formula, symmetry, functional, calculated gap between filled and empty levels [eV]
PbRb₂O₃, Pnma, AM05, 1.463